DFT results

When V₂NiCoSb₄ (P-3m1) (biaxially strained by +1.5% in the (0001) plane, cell otherwise fixed) is calculated with DFT (r2SCAN), the strain energy per atom is 6.149 meV/atom and the average in-plane stress (tensile positive) is 3.505 GPa.

When Mg2SnS4 (I-42m) (+3.6% biaxial strain in the (100) plane, other dimensions held) is calculated with DFT (r2SCAN), the strain energy per atom is 13.50 meV/atom and the average in-plane stress (tensile positive) is 2.314 GPa.